With ωB97M-V//ωB97X-D3(BJ), we obtain for the gas-phase dissociation Ir(C2H4)⁺ → Ir⁺ + C2H4 (remark: not checked against measurements; a ground state's spin is unsure) a ΔE of dissociation at 0 K of 3.32 eV. With ωB97M-V//ωB97X-D3(BJ), we obtain for formation of the F⁺ fragment ion from gaseous SF3Br⁺ by neutral loss of SF2Br (remark: not checked against measurements) a ΔE of dissociation at 0 K of 11.56 eV. With ωB97M-V//ωB97X-D3(BJ), we obtain for the dissociation of WHCl5⁻ into WCl5 and H⁻ in the gas phase (remark: not checked against measurements) a ΔE of dissociation at 0 K of 4.45 eV. With ωB97M-V//ωB97X-D3(BJ), we obtain for the dissociation of GeClBr2⁻ into GeBr2 and Cl⁻ in the gas phase (remark: not checked against measurements) a ΔE of dissociation at 0 K of 2.29 eV. Calculations on the CFBr2⁺ + Br dissociation channel of the isolated, rearranged CFBr3⁺ ion with ωB97M-V//ωB97X-D3(BJ) (remark: not checked against measurements) yield a ΔE of dissociation at 0 K of 0.12 eV. Calculations on Br atom loss from gas-phase RuBr3⁻ to give RuBr2⁻ with ωB97M-V//ωB97X-D3(BJ) (remark: not checked against measurements) yield a ΔE of dissociation at 0 K of 2.82 eV. Calculations on the gas-phase dissociation AlMeF2⁻ → AlF2⁻ + CH3 with ωB97M-V//ωB97X-D3(BJ) (remark: not checked against measurements) yield a ΔE of dissociation at 0 K of 1.93 eV. Calculations on the gas-phase dissociation Ti(C5Me5)(OMe)⁻ → Ti(C5Me5)⁻ + OCH3 with ωB97M-V//ωB97X-D3(BJ) (remark: not checked against measurements; a ground state's spin is unsure; more diffuse functions might bind the anion more) yield a ΔE of dissociation at 0 K of 4.55 eV. Calculations on the gas-phase dissociation Sn(SiCl3)Cl3⁺ → Sn(SiCl3)Cl2 + Cl⁺ with ωB97M-V//ωB97X-D3(BJ) (remark: not checked against measurements) yield a ΔE of dissociation at 0 K of 6.73 eV. Calculations on the gas-phase dissociation ZnMe(dmp)⁺ → ZnMe + dmp⁺ (rearranged) (dmp: 3-dimethylaminopropyl) with ωB97M-V//ωB97X-D3(BJ) (remark: not checked against measurements) yield a ΔE of dissociation at 0 K of 1.05 eV. With ωB97M-V//ωB97X-D3(BJ), we obtain for the gas-phase dissociation SiF2(NEtMe)⁻ → SiF2⁻ + NEtMe (remark: not checked against measurements) a ΔE of dissociation at 0 K of 3.52 eV. Calculations on the gas-phase dissociation GaHEt⁺ → GaH⁺ + C2H5 with ωB97M-V//ωB97X-D3(BJ) (remark: not checked against measurements) yield a ΔE of dissociation at 0 K of 3.37 eV.